With PET-OMAD-S+D3(BJ) (machine-learned potential), we obtain for the (11-20) facet of trigonal ScGaN2 [P3m1] (thickness t = 5.0 Å) a surface energy of 1.9 J/m2.

With PBEsol, we obtain for the (10-11) facet of rhombohedral germanium triphosphide [R-3m] (thickness t = 5.1 Å) a surface energy of 0.5 J/m2.